Computed values

formula  symmetry  system  method  result
trigonal lanthanum gadolinium oxide La2GdO3  P-3m1, trigonal  -  r2SCAN+rVV10  cell volume per atom 16 Å3/atom
orthorhombic zirconium ruthenium oxide Zr3RuO  Cmcm, orthorhombic  interstitial sulfur atom (S_{i})  r2SCAN  change in total cell magnetisation on addition of one sulfur atom 0.00 Bohr magnetons
tetragonal manganese aluminum silicide MnAlSi  I4/mmm, tetragonal  -  r2SCAN  density ρ 4.55 g/cm3; decomposition energy ΔEd (compound minus competing phases) 177 meV/atom; cohesive energy 3.97 eV atom⁻¹; total DOS at the Fermi energy 0.61 per eV per atom
orthorhombic scandium titanium germanide ScTiGe4  Amm2, orthorhombic  (100) slab  r2SCAN+rVV10  surface energy per unit area 1.4 J/m^2
orthorhombic CuGeAsSe  Pmn2_1, orthorhombic  -  r2SCAN  magnetic moment per atom 0.0 Bohr magnetons per atom
cubic magnesium nickel oxide MgNi3O4  Pm-3m, cubic  -  r2SCAN+U  cell volume per atom 9 Å3/atom
Y8Sc7MoO24  P-1  -  r2SCAN0  density ρ 5.17 g/cm3; decomposition energy ΔEd (compound minus competing phases) 17 meV/atom
monoclinic silver palladium zirconium fluoride AgPdZr2F11  C2/m, monoclinic  -  r2SCAN  degree of elongation of the equilibrium particle shape 1.339; equilibrium morphology flatness 1.08; Wulff area fraction of the main facet family 32 %; Wulff-averaged surface energy 0.40 J/m^2; formation energy of a 5-nanometer particle -3.074 eV atom⁻¹; equilibrium crystal shape (ECS) sphericity Ψ 0.87